DFT results

- RbRhTe2 (R-3m): a learned potential MLIP-relaxed energy of the most stable alternative polymorph from a structure search relative to the MLIP-relaxed crystal -6 meV atom⁻¹
- Cu5Si3 (Pbam): a learned potential MLIP-relaxed energy of the most stable alternative polymorph from a structure search relative to the MLIP-relaxed crystal -14 meV atom⁻¹
- Sc3BiSb2 (Immm): a learned potential MLIP-relaxed energy of the most stable alternative polymorph from a structure search relative to the MLIP-relaxed crystal -5 meV atom⁻¹
- β-PbO: a learned potential MLIP-relaxed energy of the most stable alternative polymorph from a structure search relative to the MLIP-relaxed crystal -4 meV atom⁻¹